Calculations on Ni2GeSi (space group Cm) with DFT-LDA yield a DOS within ~0.4 eV of E$_{F}$ of 0.280 states/eV per atom.
With GGA-PBEsol, we obtain for HgMnSSe (space group R3m) (same cell size and shape as CdMnSSe) a DOS within ~0.4 eV of E$_{F}$ of 0.508 states/eV per atom and a largest local magnetic moment (spin contribution) of 3.576 μ_B.
Calculations on iron (space group I4/mmm) with r2SCAN meta-GGA yield a DOS within ~0.4 eV of E$_{F}$ of 1.142 states/eV per atom and a largest local magnetic moment (spin contribution) of 2.301 μ_B. Experiment gives Fe (fcc, Fm-3m) an ordered moment of 0.7 μB (for Fe, metastable fcc phase).
Calculations on Ta2Nb3MoC6 (space group P3m1) with GGA-PBEsol yield a DOS within ~0.4 eV of E$_{F}$ of 0.375 states/eV per atom.
With vdW-DF-cx, we obtain for Ta$_{2}$WCo$_{9}$ (space group R3m) (uniaxial [0001] strain of +1.5%, laterally clamped) a DOS within ~0.4 eV of E$_{F}$ of 1.018 states/eV per atom, a strain energy E$_{s}$ of 4.296 meV/atom and a uniaxial stress (tension positive) of 7.747 GPa.
Calculations on MgAl$_{3}$B$_{8}$ (space group Pmmm) (biaxially strained by +2.4% in the (001) plane) with GGA-PBEsol yield a DOS within ~0.4 eV of E$_{F}$ of 0.117 states/eV per atom, a strain energy E$_{s}$ of 14.33 meV/atom and an average in-plane normal stress (+ tensile, − compressive) of 10.46 GPa.
Calculations on CdNi$_{3}$O$_{4}$ (space group C2/m) (+1.5% [100]/[001] shear strain) with GGA-PBEsol yield a DOS within ~0.4 eV of E$_{F}$ of 0.353 states/eV per atom, a largest local magnetic moment (spin contribution) of 1.440 μ_B, a strain energy E$_{s}$ of 0.124 meV/atom and a shear stress σ$_{s}$ of 0.246 GPa.
With GGA-PBEsol, we obtain for WRu (space group Imma) a DOS within ~0.4 eV of E$_{F}$ of 0.852 states/eV per atom and a ΔE relative to the R-3m configuration of -50.99 meV/atom.
Calculations on NiCdO$_{4}$ (space group Imma) with GGA-PBEsol yield a DOS within ~0.4 eV of E$_{F}$ of 0.299 states/eV per atom.
Calculations on La2IrIn8 (space group P4/mmm) with SCAN yield a DOS within ~0.4 eV of E$_{F}$ of 0.364 states/eV per atom.
With GGA-PBEsol, we obtain for MoGeSi (space group Pnma) (+2.4% biaxial strain in (001), no Poisson relaxation) a DOS within ~0.4 eV of E$_{F}$ of 0.127 states/eV per atom, a strain energy E$_{s}$ of 21.67 meV/atom and an average in-plane normal stress (+ tensile, − compressive) of 9.398 GPa.
Calculations on HfMo$_{2}$CN$_{2}$ (space group P3m1) (external pressure of 2 GPa) with GGA-PBEsol yield a DOS within ~0.4 eV of E$_{F}$ of 0.476 states/eV per atom.
Calculations on Ge$_{2}$Si$_{4}$C (space group Cm) (biaxially strained by -2% in the (010) plane) with DFT-LDA yield a DOS within ~0.4 eV of E$_{F}$ of 0.075 states/eV per atom and an average in-plane normal stress (+ tensile, − compressive) of -5.129 GPa.
Calculations on HfMo$_{5}$CN$_{5}$ (space group P3m1) (biaxially strained by -4.5% in the (11-20) plane) with revTPSS yield a DOS within ~0.4 eV of E$_{F}$ of 0.400 states/eV per atom.
Calculations on Cu$_{6}$SbAsSe$_{8}$ (space group Amm2) (biaxially strained by +0.75% in the (001) plane) with GGA-PBEsol yield a DOS within ~0.4 eV of E$_{F}$ of 0.394 states/eV per atom, a strain energy E$_{s}$ of 0.502 meV/atom and an average in-plane normal stress (+ tensile, − compressive) of 0.496 GPa.
Calculations on ZrIrSi (space group Pnma) (same cell size and shape as TaIrSi) with optB88-vdW yield a DOS within ~0.4 eV of E$_{F}$ of 0.536 states/eV per atom.